Calculated properties

crystal, symmetry, theory, bulk modulus K [GPa]
YHf2Au7, Pmmn, r²SCAN, 126